Computed values

Bi7AlSi8O28 [C2, No. 5]
functional: B3LYP
net magnetic moment: 0.00 μB per atom

Ag3F2 [C2/m, No. 12]
functional: r2SCAN+rVV10
net magnetic moment: 0.00 μB per atom

W2MoGaSi5 [C2, No. 5]
functional: r²SCAN
net magnetic moment: 0.00 μB per atom

CaCu4Al [Cmmm, No. 65]
functional: r²SCAN
net magnetic moment: 0.00 μB per atom

KBe4P3 [P4/mmm, No. 123]
functional: r²SCAN
net magnetic moment: 0.00 μB per atom

LaIr5 [Imma, No. 74]
functional: r²SCAN
net magnetic moment: 0.00 μB per atom

HgWSe2 [P-6m2, No. 187]
functional: r2SCAN+rVV10
net magnetic moment: 0.00 μB per atom

ThPt2As [Pnma, No. 62]
functional: r²SCAN
net magnetic moment: 0.00 μB per atom